## hafnium titanium nitride HfTi3N2 (space group P4mm), uniaxial strain ε = +2.25% along [001]
hybrid DFT (HSE06) results
DOS near EF (about ±0.2 eV): 0.334 states/eV per atom
strain energy per atom: 4.629 meV atom⁻¹
axial stress under uniaxial loading (tensile positive): 5.050 GPa

## calcium zinc oxide Ca3ZnO (space group Pm-3m), (110) biaxial strain, ε∥ = +2%, ε⊥ = 0
AM05 results
DOS near EF (about ±0.2 eV): 0.635 states/eV per atom
strain energy per atom: 6.800 meV atom⁻¹
mean in-plane stress (negative in compression): 2.413 GPa

## intermetallic Pt4Pd5 (space group I4/mmm), pressurized to 4 GPa
DFT (PBEsol) results
DOS near EF (about ±0.2 eV): 1.319 states/eV per atom

## intermetallic Sc3Cu2Li (space group P4/mmm), in the Sc3Cu2Zn lattice
hybrid DFT (HSE06) results
DOS near EF (about ±0.2 eV): 0.573 states/eV per atom
Voigt–Reuss–Hill shear modulus: 31.48 GPa
E_Hill: 81.97 GPa
elastic constant C11: 113.0 GPa
elastic constant C12: 61.62 GPa
elastic constant C13: 51.86 GPa

## titanium gallium carbide Ti2GaC (space group R3m), uniaxial strain ε = +1% along [1-100]
r²SCAN+SOC results
DOS near EF (about ±0.2 eV): 0.293 states/eV per atom
average vF: 4.770 10⁵ m/s

## TaTi2SiC4 (space group P3m1), ε_biax = -3% in the (10-10) plane
hybrid DFT (HSE06) results
DOS near EF (about ±0.2 eV): 0.186 states/eV per atom
strain energy per atom: 24.27 meV atom⁻¹
mean in-plane stress (negative in compression): -10.44 GPa

## ScPdSn (space group P-62m)
v2-sregTM results
DOS near EF (about ±0.2 eV): 0.352 states/eV per atom

## Hf3Te4 (space group C2/m), at 4.5 GPa
DFT (r2SCAN) results
DOS near EF (about ±0.2 eV): 0.411 states/eV per atom